amorphous HfO₂ with 6.7×10¹⁴ OH/cm², trichloro(cyclopentadienyl)hafnium adsorbed on a full inhibitor layer of butanethiol (bound by BuSH + OH* → C4H9S* + H2O; 3.3 per nm²), 1.19 nm² supercell / transition-state theory on optB88-vdW//r2SCAN+rVV10 (remark: not checked against measurements; one patch of a glass that a learned potential made; with estimated vibrations) / Arrhenius E_des for intact molecular desorption at 250 °C 1.47 eV / log10(k_des/s⁻¹) for molecular desorption at 150 °C 1.4 / log10(k_des/s⁻¹) for molecular desorption at 250 °C 4.8 / log10(k_des/s⁻¹) for molecular desorption at 350 °C 7.0